Within r²SCAN, Zn on Ga's site next to a vacancy of O in β-Ga2O3 (C2/m) (charge -1, on the O site with 3 Ga at 1.84 to 1.94 Å and the Ga site with 6 O at 1.94 to 2.07 Å, atom: Zn with 5 O at 1.98 to 2.15 Å, part of the defect) (remark: the vacancy's electrons may be shared out unevenly) is found to have a ground-state partial charge on zinc from Bader analysis of 1.30 e.
substitutional Zn on the Ti site in amorphous Ti₃₈B₂₅N₃₇ (site-averaged) was studied in r²SCAN (remark: a learned potential made the glass), where its Bader partial charge of zinc equals 0.81 e, its volume enclosed by the zero-flux surfaces around Zn equals 11.5 Å³, its μ(Zn) equals 0 Bohr magnetons and its separation of the zinc atom from its closest neighbor equals 2.02 Å.
Zn migration by the vacancy mechanism in Ta2N (P-31m) (on Ta's site, paired with a vacancy of Ta) was studied in r²SCAN, where its Bader atomic charge of zinc in the transition-state configuration equals 0.11 e, its local magnetic moment on Zn in the transition state equals 0 Bohr magnetons, its V_rel (saddle point) equals -0.2 Å³, its shortest Zn–N separation in the transition-state geometry equals 2.15 Å and its shortest Zn–Ta separation in the transition-state geometry equals 2.59 Å.
Within r²SCAN, Zn diffusing by the vacancy mechanism in orthorhombic molybdenum hemicarbide (Mo₂C) (Pbcn) (replacing molybdenum, paired with a molybdenum vacancy, with a < c < b) is found to have a Bader atomic charge of zinc in the transition-state configuration of 0.57 e, a local magnetic moment on Zn in the transition state of 0 Bohr magnetons, a V_rel (saddle point) of -8.4 Å³, a shortest Zn–C separation in the transition-state geometry of 2.14 Å and a shortest Zn–Mo separation in the transition-state geometry of 2.74 Å.
Within r2SCAN on r2SCAN+rVV10 geometries, a surface Zn atom (bonded to 4 O; 2.6 Å below the adsorbate-free surface's top heavy atom) beside the adsorbed product of the step O-H* + O-AlCl2* → (O)2AlCl* + HCl (earlier: AlCl3 monomer binds at O-H and loses Cl as HCl) on amorphous InGaZnO₄ with 6.9 OH groups/nm² (adsorbed at a surface density of 0.86 × 10¹⁴ per cm²) (remark: one small patch, and a learned potential made the glass; the surface is metastable, as it has a lower form; the product may have lower forms) is found to have a Bader effective charge of zinc in the ground state of 1.28 e and a Zn Bader charge (core-hole state, incl. hole charge) of 1.88 e.
A Zn atom (bonded to 2 C, and to F and 2 Al of the surface) of intact adsorbed ZnEt2 on AlN(0001) slab with three F adatoms per four first-layer Al atoms (adsorbed at a surface density of 1.00 × 10¹⁴ per cm²) was studied in r2SCAN on r2SCAN+rVV10 geometries (remark: the slab has an unscreened polarization field; at best metastable, as a reacted form is lower; a bond of the surface opens), where its Bader effective charge of zinc in the ground state equals 0.95 e, its Zn Bader charge (core-hole state, incl. hole charge) equals 1.47 e and its number of electrons gained by the adsorbate on core-hole formation from Bader analysis, which overestimates the charge transfer equals 0.22.
one Zn atom on free-standing monolayer 1H-MoTe2 with O in place of one Te of the upper face (where it lands from above) was studied in r2SCAN+rVV10, where its Bader partial charge of zinc equals 0.21 e, its μ_Zn (Hirshfeld) equals 0.00 Bohr magnetons, its N↑ − N↓ equals 0.0 Bohr magnetons and its r_min(Zn–O) equals 2.19 Å.
Within r²SCAN, a Zn atom occupying an In lattice site complexed with a Mo atom occupying an In lattice site (Zn_In–Mo_In) in bixbyite diindium trioxide (Ia-3) (charge +2, on the In site with 6 O at 2.13 to 2.23 Å, atom: Zn with 4 O at 1.96 to 2.14 Å, part of the defect) is found to have a ground-state partial charge on zinc from Bader analysis of 1.33 e.
A surface Zn atom (bonded to 3 O, and to N of the adsorbate; 1.2 Å below the adsorbate-free surface's top heavy atom) beside intact adsorbed SiMe3(NMe2) on hydroxylated wurtzite ZnO(0001), with 5.6 bridging OH per nm² (coverage 0.92 per nm²) was studied in r2SCAN on r2SCAN+rVV10 geometries (remark: the slab has an unscreened polarization field; a bond of the surface opens), where its Bader effective charge of zinc in the ground state equals 1.26 e and its Zn Bader charge (core-hole state, incl. hole charge) equals 1.81 e.
Within r²SCAN, a Zn interstitial defect (Znᵢ) in hexagonal niobium(III) nitride (NbN) (P-6m2) is found to have a partial charge on zinc from Bader analysis of 0.16 e, a Zn magnetic moment of 0 Bohr magnetons, a trace of the relaxation volume tensor of 15.8 Å³, a shortest zinc-nitrogen distance of 1.87 Å and a shortest zinc-niobium distance of 2.38 Å.
Zn on W's site in amorphous W39Si23N38 (mean over sites) was studied in r²SCAN (remark: a learned potential made the glass), where its Bader partial charge of zinc equals 0.49 e, its volume enclosed by the zero-flux surfaces around Zn equals 12.3 Å³, its μ(Zn) equals 0 Bohr magnetons and its separation of the zinc atom from its closest neighbor equals 2.12 Å.
Within r²SCAN, interstitial Zn in NbSi2 (P6222) is found to have a partial charge on zinc from Bader analysis of -0.97 e, a Zn magnetic moment of 0 Bohr magnetons, a trace of the relaxation volume tensor of 18.4 Å³, a shortest zinc-silicon distance of 2.19 Å and a shortest zinc-niobium distance of 2.68 Å.
Within r²SCAN, a Zn atom occupying a Ga lattice site complexed with a Te atom occupying an As lattice site (Zn_Ga–Te_As) in zinc-blende gallium monoarsenide (charge 0, atom: Zn with 3 As at 2.41 Å and 1 Te at 2.68 Å, part of the defect) is found to have a ground-state partial charge on zinc from Bader analysis of 0.54 e.
Within r²SCAN, migration of the Zn interstitial in tetragonal iridium(IV) oxide (IrO₂) (P4₂/mnm) (remark: a structure wasn't relaxed in its final electronic state) is found to have a Q_Bader(Zn), lowest-energy state of 1.27 e, a magnetic moment of the zinc atom in the minimum-energy configuration of 0 Bohr magnetons, a ground-state relaxation volume of 11.5 Å³, a shortest Zn-O distance in the lowest-energy state of 1.95 Å and a shortest Zn-Ir distance in the lowest-energy state of 2.51 Å.
A Pb atom occupying a Zn lattice site (Pb_Zn) in cubic zinc monoselenide (charge 0, atom: Zn with 4 Se at 2.43 to 2.46 Å, 4.1 Å from the defect) was studied in r²SCAN, where its ground-state partial charge on zinc from Bader analysis equals 0.80 e and its change in Zn Bader charge relative to the perfect crystal equals 0.00 e.
an Zn atom dissolved interstitially in amorphous W₂C (atom relaxed after insertion at the largest voids, unweighted mean over sites) was studied in r²SCAN (remark: a learned potential made the glass), where its Bader charge of Zn at its equilibrium site equals 0.05 e, its Zn Bader volume at the local minimum equals 10.9 Å³, its magnetic moment of Zn at rest equals 0 Bohr magnetons and its shortest interatomic distance from Zn after relaxation equals 2.14 Å.